| formula | functional | remark | stretched Nb-H bond length in the TS geometry (bond breaking) [angstrom] | ν‡ (magnitude of the imaginary frequency, fixed slab) [1/cm] | Q_ads^TS (Bader, net) [e] | ZPE correction to E_a,fwd [eV] |
|---|---|---|---|---|---|---|
| reaction NbH3(Cp)* → NbH2(Cp)* + H* on Si-terminated NbSi2(10-12) | rev-vdW-DF2 | the surface itself rearranges | 2.59 | 668 | -0.48 | -0.06 |